- wurtzite Al0.75Sc0.25N co-doped with Mg (8.33% of cation sites) and Ti (8.33% of cation sites), stress-free, one quasi-random Al28Sc12Ti4Mg4N48 cell, lowest unconstrained path found for polarization reversal in 48 formula units: HSE06 on r²SCAN+rVV10 geometries (remark: not checked against measurements) activation barrier for ferroelectric switching 46.3 meV per formula unit
- polar orthorhombic (Pca21) HfO2 with Er on 6.25% of the cation sites and compensating vacancies on 1.56% of the O sites, (111) film at 0% biaxial strain, one quasi-random Hf30Er2O63 cell, uniform polarization reversal with the polar and spacer layers swapping roles: r2SCAN (remark: not checked against measurements) activation barrier for ferroelectric switching 65.2 meV per formula unit, energy offset of the reversed-polarization state from the starting state, without dopant migration 14.7 meV per formula unit, Ps = ΔP/2 along the c axis 47.4 μC cm⁻²
- polar orthorhombic (Pca21) Hf0.25Zr0.75O2 with Sc on 12.5% of the cation sites and compensating vacancies on 3.12% of the O sites, stress-free, one quasi-random Zr21Hf7Sc4O62 cell, uniform polarization reversal with oxygen crossing the cation planes, through Pbcm: r2SCAN (remark: not checked against measurements) activation barrier for ferroelectric switching 178.0 meV per formula unit, energy offset of the reversed-polarization state from the starting state, without dopant migration 12.3 meV per formula unit, Ps = ΔP/2 along the c axis 73.8 μC cm⁻²
- wurtzite Al0.75Sc0.25N with Zr on 6.25% of the cation sites and compensating vacancies on 2.08% of the cation sites, (0001) film at -2% biaxial strain, one quasi-random Al32Sc12Zr3N48 cell, lowest unconstrained path found for polarization reversal in 48 formula units: r²SCAN+rVV10 (remark: not checked against measurements) activation barrier for ferroelectric switching 70.3 meV per formula unit
- polar orthorhombic (Pca21) HfO2 with Sc on 6.25% of the cation sites and compensating vacancies on 1.56% of the O sites, (001) film at 0% biaxial strain, one quasi-random Hf30Sc2O63 cell, lowest unconstrained path found for polarization reversal in 32 formula units: HSE06 on r²SCAN+rVV10 geometries (remark: not checked against measurements; the path passes a structure below both polar states) activation barrier for ferroelectric switching 34.4 meV per formula unit
- polar orthorhombic (Pca21) HfO2 with Sc on 12.5% of the cation sites and compensating vacancies on 3.12% of the O sites, (001) film at 0% biaxial strain, one quasi-random Hf28Sc4O62 cell, uniform polarization reversal with oxygen crossing the cation planes, through Pbcm: r2SCAN (remark: not checked against measurements) activation barrier for ferroelectric switching 166.6 meV per formula unit, energy offset of the reversed-polarization state from the starting state, without dopant migration 7.4 meV per formula unit, Ps = ΔP/2 along the c axis 70.9 μC cm⁻²
- polar orthorhombic (Pca21) ZrO2 with La on 9.38% of the cation sites and V on 9.38% of the cation sites, stress-free, one quasi-random Zr26La3V3O64 cell, uniform polarization reversal with oxygen crossing the cation planes, through Pbcm: LDA (remark: not checked against measurements; the polar phase is strongly distorted) activation barrier for ferroelectric switching 83.2 meV per formula unit, energy offset of the reversed-polarization state from the starting state, without dopant migration 16.7 meV per formula unit, Ps = ΔP/2 along the c axis 78.5 μC cm⁻²
- Hf0.5Zr0.5O2 (Pca2₁), (011) film at -1% biaxial strain, one quasi-random Hf16Zr16O64 cell, uniform polarization reversal with the polar and spacer layers swapping roles: LDA (remark: not checked against measurements) activation barrier for ferroelectric switching 54.0 meV per formula unit, Ps = ΔP/2 along the c axis 58.3 μC cm⁻²
- wurtzite AlN co-doped with Mg (16.7% of cation sites) and Zr (16.7% of cation sites), (0001) film at +3% biaxial strain, one quasi-random Al32Mg8Zr8N48 cell, lowest unconstrained path found for polarization reversal in 48 formula units: LDA (remark: not checked against measurements) activation barrier for ferroelectric switching 38.4 meV per formula unit
- wurtzite ZnO co-doped with Li (8.33% of cation sites) and B (8.33% of cation sites), stress-free, one quasi-random Zn40Li4B4O48 cell, uniform polarization reversal through the layered hexagonal structure: r²SCAN+rVV10 (remark: not checked against measurements) activation barrier for ferroelectric switching 150.0 meV per formula unit, energy offset of the reversed-polarization state from the starting state, without dopant migration -3.7 meV per formula unit, Ps = ΔP/2 along the c axis 89.3 μC cm⁻²
- polar o-ZrO2 with 6.25% of the cations replaced by Sn, (111) film at -2% biaxial strain, one quasi-random Zr30Sn2O64 cell, uniform polarization reversal through the tetragonal structure: HSE06 on r²SCAN+rVV10 geometries (remark: not checked against measurements) activation barrier for ferroelectric switching 27.4 meV per formula unit
- wurtzite AlN with substitutional Zn (4.17% of cations) and substitutional O (4.17% of anions), stress-free, one quasi-random Al46Zn2N46O2 cell, lowest unconstrained path found for polarization reversal in 48 formula units: HSE06 on r²SCAN+rVV10 geometries (remark: not checked against measurements) activation barrier for ferroelectric switching 86.8 meV per formula unit
- polar orthorhombic ZrO2 (space group Pca2_1) with 6.25% of the cations replaced by La and 6.25% by Nb, (001) film at +2% biaxial strain, one quasi-random Zr28La2Nb2O64 cell, uniform polarization reversal with the polar and spacer layers swapping roles: PBEsol (remark: not checked against measurements) activation barrier for ferroelectric switching 10.7 meV per formula unit, energy offset of the reversed-polarization state from the starting state, without dopant migration -3.1 meV per formula unit, Ps = ΔP/2 along the c axis 43.0 μC cm⁻²
- polar orthorhombic ZrO2 (space group Pca2_1) with 3.12% of the cations replaced by Ca and 6.25% by Nb, stress-free, one quasi-random Zr29Nb2CaO64 cell, lowest unconstrained path found for polarization reversal in 32 formula units: r²SCAN+rVV10 (remark: not checked against measurements) activation barrier for ferroelectric switching 31.3 meV per formula unit
- wurtzite-type ZnS with cadmium substituted on 50% of the cation sites, stress-free, one quasi-random Zn24Cd24S48 cell, lowest unconstrained path found for polarization reversal in 48 formula units: r2SCAN (remark: not checked against measurements) activation barrier for ferroelectric switching 71.1 meV per formula unit
- wurtzite GaN with In on 8.33% of the cation sites, (0001) film at -1% biaxial strain, one quasi-random Ga44In4N48 cell, uniform polarization reversal through the layered hexagonal structure: r2SCAN (remark: not checked against measurements) activation barrier for ferroelectric switching 604.2 meV per formula unit, energy offset of the reversed-polarization state from the starting state, without dopant migration 0.0 meV per formula unit, Ps = ΔP/2 along the c axis 134.7 μC cm⁻²
- polar orthorhombic (Pca21) ZrO2 with Lu on 6.25% of the cation sites and compensating vacancies on 1.56% of the O sites, (001) film at -2% biaxial strain, one quasi-random Zr30Lu2O63 cell, uniform polarization reversal through the tetragonal structure: LDA (remark: not checked against measurements) activation barrier for ferroelectric switching 23.4 meV per formula unit, energy offset of the reversed-polarization state from the starting state, without dopant migration 9.2 meV per formula unit, Ps = ΔP/2 along the c axis 55.5 μC cm⁻²
- polar orthorhombic (Pca21) HfO2 with Y on 6.25% of the cation sites and compensating vacancies on 1.56% of the O sites, (111) film at +2% biaxial strain, one quasi-random Hf30Y2O63 cell, lowest unconstrained path found for polarization reversal in 32 formula units: HSE06 on r²SCAN+rVV10 geometries (remark: not checked against measurements; the saddle is unconfirmed) activation barrier for ferroelectric switching 25.4 meV per formula unit